Calculated properties

Formula  Case  Functional  Remark  Result
hydroxylated α-Al2O3(0001), with 15.3 bridging OH per nm²  reaction O-MoCl4* + H2O → O-MoCl3(OH)* + HCl (co-reactant's ligand exchange; following O-H* + MoCl5 → O-MoCl4* + HCl; the grafted Mo is bonded to one O of the surface), 1.37 nm² cell  transition-state theory on ωB97M-V//r²SCAN+rVV10  r2SCAN+rVV10 missed its lab check on barriers; the products lie above the transition state  log10 of the rate of crossing the barrier in s⁻¹ (from the gas at 1 Torr, per free site, 100 °C) -1.1; log10 of the rate of crossing the barrier in s⁻¹ (from the gas at 1 Torr, per free site, 200 °C) -0.5; log10 of the rate of crossing the barrier in s⁻¹ (from the gas at 1 Torr, per free site, 300 °C) -0.1; log10 of the rate of crossing the barrier in s⁻¹ (from the gas at 1 Torr, per free site, 400 °C) 0.3; log10 of the rate constant of crossing the barrier in s⁻¹ (from the adsorbed state, 100 °C) 0.5; log10 of the rate constant of crossing the barrier in s⁻¹ (from the adsorbed state, 200 °C) 3.0
mono-Cl-terminated Si(100)-(2×1) (one Cl bonded to each dimer atom)  etch step (*Si)GeCl3 + Cl(g) → *Si• + GeCl4(g) (Cl• breaking the last Ge-Si back bond, from the Ge side; once the site has reacted with 2 Cl2; Ge in place of the reacting Si atom), 1.18 nm² cell  transition-state theory on HSE06-D3(BJ)//r²SCAN+rVV10 with a CCSD(T) cluster correction  this method missed its lab check on barriers; a lower path may exist; includes the strain of a crowded layer; semilocal DFT tends to lower or remove radicals' barriers; without the halogen atom's spin-orbit coupling  log10 of the rate of crossing the barrier in s⁻¹ (from the gas at 1 Torr, per free site, 25 °C) -3.4; log10 of the rate of crossing the barrier in s⁻¹ (from the gas at 1 Torr, per free site, 250 °C) -0.1; log10 of the rate of crossing the barrier in s⁻¹ (from the gas at 1 Torr, per free site, 600 °C) 1.7
clean (001) surface of silicon with 2×1 periodicity  reaction SiH2Cl2(g) → SiHCl2* + H* (dissociative adsorption) at the two atoms of one dimer (bare Ge and bare Ge), 2.36 nm² cell  transition-state theory on rev-vdW-DF2//r²SCAN+rVV10  r2SCAN+rVV10 missed its lab check on barriers  log10 of the rate of crossing the barrier in s⁻¹ (from the gas at 1 Torr, per free site, 400 °C) -0.7; log10 of the rate of crossing the barrier in s⁻¹ (from the gas at 1 Torr, per free site, 600 °C) -0.2; log10 of the rate of crossing the barrier in s⁻¹ (from the gas at 1 Torr, per free site, 800 °C) 0.2; log10 of the rate of crossing the barrier in s⁻¹ (from the gas at 1 Torr, per free site, 1000 °C) 0.4; log10 of the rate constant of crossing the barrier in s⁻¹ (from the adsorbed state, 400 °C) 7.5; log10 of the rate constant of crossing the barrier in s⁻¹ (from the adsorbed state, 600 °C) 8.5
OH-terminated α-cristobalite SiO2(101) (4.9 single silanols/nm²)  etch step (*CH2)2(*O)SiF + HF(g) → (*CH2)(*O)SiF2 + *CH3 (HF breaking the Si-C back bond; CH2 in place of two of the site's O neighbours), 1.63 nm² cell  transition-state theory on ωB97M-V//r²SCAN+rVV10  r2SCAN+rVV10 missed its lab check on barriers  log10 of the rate of crossing the barrier in s⁻¹ (from the gas at 1 Torr, per free site, 25 °C) -25.6; log10 of the rate of crossing the barrier in s⁻¹ (from the gas at 1 Torr, per free site, 250 °C) -13.6; log10 of the rate of crossing the barrier in s⁻¹ (from the gas at 1 Torr, per free site, 600 °C) -7.1; log10 of the rate constant of crossing the barrier in s⁻¹ (from the adsorbed state, 25 °C) -25.5; log10 of the rate constant of crossing the barrier in s⁻¹ (from the adsorbed state, 250 °C) -9.4; log10 of the rate constant of crossing the barrier in s⁻¹ (from the adsorbed state, 600 °C) -0.8
clean (101) surface of TiO2 (anatase, I4_1/amd)  etch step *Ti + *OH + HBr(g) → *Ti-Br + H2O(g) (HBr turning OH into H2O; once the site has reacted with 1 HBr), 1.16 nm² cell  transition-state theory on rev-vdW-DF2//r²SCAN+rVV10  not checked against measurements; the barrier may be largely the molecule's release from another site; the products lie above the transition state  log10 of the rate of crossing the barrier in s⁻¹ (from the gas at 1 Torr, per free site, 250 °C) 3.7; log10 of the rate of crossing the barrier in s⁻¹ (from the gas at 1 Torr, per free site, 600 °C) 3.4; log10 of the rate constant of crossing the barrier in s⁻¹ (from the adsorbed state, 25 °C) 3.8; log10 of the rate constant of crossing the barrier in s⁻¹ (from the adsorbed state, 250 °C) 7.8; log10 of the rate constant of crossing the barrier in s⁻¹ (from the adsorbed state, 600 °C) 9.9
monolayer h-BN  reaction HfCl4 → HfCl3* + Cl* (dissociative adsorption), 1.35 nm² cell  transition-state theory on RPBE//r²SCAN+rVV10  r2SCAN+rVV10 missed its lab check on barriers; the saddle may be that of another motion  log10 of the rate of crossing the barrier in s⁻¹ (from the gas at 1 Torr, per free site, 100 °C) -48.2; log10 of the rate of crossing the barrier in s⁻¹ (from the gas at 1 Torr, per free site, 200 °C) -38.0; log10 of the rate of crossing the barrier in s⁻¹ (from the gas at 1 Torr, per free site, 300 °C) -31.3; log10 of the rate of crossing the barrier in s⁻¹ (from the gas at 1 Torr, per free site, 400 °C) -26.6
clean (001) surface of germanium with 2×1 periodicity  reaction SiH2Cl2(g) → SiHCl2* + H* (dissociative adsorption; SiHCl2 goes to the Sn atom and H to the Ge atom) at neighbouring atoms of two dimers in one row (bare Ge and bare Sn), 2.56 nm² cell  transition-state theory on r²SCAN+rVV10  this method missed its lab check on barriers  log10 of the rate of crossing the barrier in s⁻¹ (from the gas at 1 Torr, per free site, 300 °C) -0.5; log10 of the rate of crossing the barrier in s⁻¹ (from the gas at 1 Torr, per free site, 400 °C) -0.3; log10 of the rate of crossing the barrier in s⁻¹ (from the gas at 1 Torr, per free site, 500 °C) 0.0; log10 of the rate constant of crossing the barrier in s⁻¹ (from the adsorbed state, 300 °C) 7.2; log10 of the rate constant of crossing the barrier in s⁻¹ (from the adsorbed state, 400 °C) 7.9; log10 of the rate constant of crossing the barrier in s⁻¹ (from the adsorbed state, 500 °C) 8.3
bare Si(001)-2×1 surface with one Sn atom buried just below the reaction site  reaction Si2H6(g) → Si2H5* + H* (dissociative adsorption) at the two atoms of one dimer (bare Si and bare Si), 2.36 nm² cell  transition-state theory on HSE06-D3(BJ)//r²SCAN+rVV10  r2SCAN+rVV10 missed its lab check on barriers  log10 of the rate of crossing the barrier in s⁻¹ (from the gas at 1 Torr, per free site, 600 °C) 4.3; log10 of the rate of crossing the barrier in s⁻¹ (from the gas at 1 Torr, per free site, 800 °C) 3.9; log10 of the rate of crossing the barrier in s⁻¹ (from the gas at 1 Torr, per free site, 1000 °C) 3.6; log10 of the rate constant of crossing the barrier in s⁻¹ (from the adsorbed state, 400 °C) 10.3; log10 of the rate constant of crossing the barrier in s⁻¹ (from the adsorbed state, 600 °C) 10.7; log10 of the rate constant of crossing the barrier in s⁻¹ (from the adsorbed state, 800 °C) 11.0
clean monoclinic HfO2(-111) surface  ligand transfer O* + CF4 → O-CF3* + F*, which hands F to a top Hf atom (originally bonded to 6 O), 1.31 nm² cell  transition-state theory on r²SCAN+rVV10  not checked against measurements  log10 of the rate of crossing the barrier in s⁻¹ (from the gas at 1 Torr, per free site, 150 °C) -17.0; log10 of the rate of crossing the barrier in s⁻¹ (from the gas at 1 Torr, per free site, 250 °C) -13.3; log10 of the rate of crossing the barrier in s⁻¹ (from the gas at 1 Torr, per free site, 350 °C) -10.8; log10 of the rate constant of crossing the barrier in s⁻¹ (from the adsorbed state, 150 °C) -11.2; log10 of the rate constant of crossing the barrier in s⁻¹ (from the adsorbed state, 250 °C) -6.7; log10 of the rate constant of crossing the barrier in s⁻¹ (from the adsorbed state, 350 °C) -3.7
fluorinated monoclinic ZrO2(-111), with 18.0 F per nm²  etch step *ZrF4 + HF(g) → *ZrF4-F + H (on 1 O) (HF splitting its H-F bond), at a site with one Zr that starts bonded to O at 1.97, O at 1.99, O at 2.24, F at 2.02, F at 2.07, F at 2.16 and F at 2.36 Å, 1.33 nm² cell  transition-state theory on RPBE//r²SCAN+rVV10  not checked against measurements; the surface is metastable, as it has a lower form  log10 of the rate of crossing the barrier in s⁻¹ (from the gas at 1 Torr, per free site, 25 °C) -19.8; log10 of the rate of crossing the barrier in s⁻¹ (from the gas at 1 Torr, per free site, 250 °C) -10.4; log10 of the rate of crossing the barrier in s⁻¹ (from the gas at 1 Torr, per free site, 600 °C) -5.3
GaAs (111)B (clean, 2x2 reconstruction)  reaction Al(CH3)3(g) → Al(CH3)2* + CH3* (dissociative adsorption) at two atoms of one trimer (bare As and bare As), 1.66 nm² cell  transition-state theory on RPBE//r²SCAN+rVV10  r2SCAN+rVV10 missed its lab check on barriers  log10 of the rate of crossing the barrier in s⁻¹ (from the gas at 1 Torr, per free site, 400 °C) -13.8; log10 of the rate of crossing the barrier in s⁻¹ (from the gas at 1 Torr, per free site, 550 °C) -11.1; log10 of the rate of crossing the barrier in s⁻¹ (from the gas at 1 Torr, per free site, 700 °C) -9.3
(2×1)-reconstructed Ge(100) surface with each dimer atom capped by a single H  etch step (*Ge)2(*GeH)GeH + HCl(g) → (*Ge)2GeHCl + *GeH2 (HCl breaking the Ge-Ge dimer bond), 1.28 nm² cell  transition-state theory on r²SCAN+rVV10  this method missed its lab check on barriers; a lower path may exist  log10 of the rate of crossing the barrier in s⁻¹ (from the gas at 1 Torr, per free site, 25 °C) -16.5; log10 of the rate of crossing the barrier in s⁻¹ (from the gas at 1 Torr, per free site, 250 °C) -8.0; log10 of the rate of crossing the barrier in s⁻¹ (from the gas at 1 Torr, per free site, 600 °C) -3.3; log10 of the rate constant of crossing the barrier in s⁻¹ (from the adsorbed state, 25 °C) -10.1; log10 of the rate constant of crossing the barrier in s⁻¹ (from the adsorbed state, 250 °C) -0.8